Computed values

gas-phase reaction HfCpCl3 + Si(NH2)(OSiH3)3 → Hf(NH2)CpCl2 + SiCl(OSiH3)3, second reactant: a molecular model of an amino group on oxide; surface modeled: silicon oxynitride by ωB97M-V//ωB97X-D3(BJ) (remark: not checked against measurements) -> Gibbs energy of reaction at 400 °C and 1 bar 61.0 kJ/mol